Computed values

r²SCAN+rVV10 gives a β-Ga2O3 film (C2/m phase, (-201) orientation, free-standing, 6 cation layers) (2×1 slab with NH3 adsorbed on both sides, 1 per 45 Å² on each, indexed to a 12.2 × 3.0 × 5.8 Å cell) (remark: not checked against measurements; sensitive to the arrangement of H; the k-mesh can miss a band edge) a higher of the two faces' vacuum levels minus the valence band edge energy of 5.31 eV, an ionization potential (IP) at the face with the lower vacuum level of 5.27 eV, an electron affinity of the surface with the higher vacuum level of 2.27 eV, an electron affinity (EA) on the lower-vacuum-level side of 2.23 eV and a calculated band gap (counting any surface states) of 3.04 eV.

one-shot HSE06 on r²SCAN+rVV10 orbitals and geometries predicts that a free-standing (100) film of 8 cation layers cut from tetragonal (P42/nmc) Hf0.5Zr0.5O2 (indexed on a 3.6 × 3.6 × 5.2 Å cell, Hf and Zr in alternate planes, with 4 H2O taken up on each face per 37 Å² cell) (remark: this method missed its lab check; some molecules are loosely bound and turn easily; sensitive to the arrangement of H; the k-mesh can miss a band edge) has a bulk-referenced ionization potential (average of the two surfaces) of 8.07 eV.

one-shot HSE06 on r²SCAN+rVV10 orbitals and geometries gives a free-standing (011) film of 16 cation layers cut from polar orthorhombic (Pca21) HfO2 (polar axis c, bare, faces named by its polarization as cut) (remark: not checked against measurements; the film left that phase as it relaxed, and what it became depends on the search; the phase may yet survive in DFT; a lower form may have been missed; the k-mesh can miss a band edge) an ionisation energy E_I on the P+ side of 6.90 eV, an IE of the P⁻ face of 6.90 eV, an EA (positive polar face) of 1.31 eV, an EA of the negatively polarized surface of 1.31 eV and a calculated band gap (counting any surface states) of 5.59 eV.

one-shot HSE06 on r²SCAN+rVV10 orbitals and geometries predicts that a free-standing (100) film of 2 cation layers cut from non-polar orthorhombic (Pbcn) ZrO2 (indexed on a 5.0 × 5.6 × 5.2 Å cell, bare) (remark: not checked against measurements; the Pbcn crystal isn't quite a minimum; the film left that phase as it relaxed, and what it became depends on the search; the k-mesh can miss a band edge) has an ionisation energy I (mean of top and bottom faces) of 7.69 eV, a mean electron affinity of the two faces of 1.94 eV and a calculated band gap (counting any surface states) of 5.75 eV.